Computed values

According to rev-vdW-DF2//r2SCAN+rVV10, the etch reaction MgO(s) + 2 iPrOH(g) → Mg(OiPr)2(g) + H2O(g) of solid MgO (Fm-3m) (remark: only r2SCAN+rVV10 has a lab check's verdict) has an overall reaction energy per atom removed of 2.90 eV.